DFT results

Calculations on Zr4Ru3Pd (#47) with DFT-r2SCAN yield a 4d-projected local density of states at the Fermi level per eV per zirconium atom of 0.66, a 4d-projected local density of states at the Fermi level per eV per ruthenium atom of 0.37 and a 4d-projected local density of states at the Fermi level per eV per palladium atom of 0.56.